Computed values

harmonic transition-state theory on rev-vdW-DF2 run on RuH(PF₂)* dissociation to Ru(PF₂)* + H* at the (0001) surface of ruthenium (remark: this method missed its lab check on barriers) finished: log10(k_1/s⁻¹), forward step, T = 200 °C = 12.2, log10(k_1/s⁻¹), forward step, T = 300 °C = 12.3, log10(k_1/s⁻¹), forward step, T = 400 °C = 12.4, log10 of the backward rate constant in site⁻¹ s⁻¹ at 300 °C and unit coverages = 12.4
RPBE//rev-vdW-DF2 run on CF₄ adsorbed on the Cu (111) facet (remark: the same calculation in rev-vdW-DF2 missed its lab check) finished: adsorption energy E_ads (negative = bound) = 0.08 eV, formation energy relative to HF(g), CH₄(g) and H₂(g) = 3.05 eV
r2SCAN-D4/SMD//B3LYP-D4 run on reaction H₂O₂ + Hf(NH₂)₃(NHHf(NH₂)₃) → Hf(NH₂)₄ + Hf(NH₂)₃(OOH) in aqueous solution, non-ionized species at 1 mol·L⁻¹ in pure water, solvent not modeled explicitly (remark: checked against only a few measurements) finished: Δ_rG(25 °C) = -68.6 kJ/mol
rev-vdW-DF2 run on splitting of adsorbed SiHF into adsorbed SiF and one hydrogen adatom on the silicon-terminated (10-11) plane of hexagonal MoSi₂ (remark: this method missed its lab check; an earlier saddle may be higher; no saddle was found on the path) finished: energy of the highest point on the proposed path relative to the adsorbed reactant = 0.09 eV
transition-state theory on r2SCAN+rVV10 (no better than guessing on published processes) run on bare W(110) versus amorphous Si3N4 with 4.3 NH2 and 4.3 NH per nm², initial uptake of methoxo(methyl)bis(methylcyclopentadienyl)hafnium after the inhibitor trimethoxy(propyl)silane (100 Pa; a full layer wherever it stays), precursor at 10 Pa (remark: this method missed its lab check on sticking probabilities; first steps on ideal surfaces, not a film's selectivity; one patch of a glass that a learned potential made; the slab has a lower form; this approach missed its lab check on selectivity) finished: log10 of the relative uptake rate on W(110) versus Si₃N₄ at 150 °C = -8.0
PBE0-D3(BJ)//ωB97X-D3(BJ) run on splitting of a free TaF(NH₂) molecule into neutral Ta(NH₂) and F fragments (remark: not checked against measurements; a ground state's spin is unsure) finished: bond dissociation energy at 0 K = 6.44 eV
optB88-vdW//rev-vdW-DF2 run on the reaction SiH3N(CH3)2* → SiH2N(CH3)2* + H* on Si-terminated CoSi2(111) precovered with 16.1 Si per nm², 1.12 nm² cell (remark: the same calculation in rev-vdW-DF2 missed its lab check on clean surfaces' barriers; the clean surface was searched harder than the layer; the clean surface's value is doubtful; it binds differently on the clean surface) finished: coverage-induced shift of the transition-state energy from its clean-surface value, both relative to the gas phase = 0.25 eV
ωB97M-V//ωB97X-D3(BJ) run on the gas-phase dissociative electron attachment e⁻ + SH(OMe) → SH⁻ + OCH3 (remark: not checked against measurements) finished: thermochemical threshold at 0 K = 0.27 eV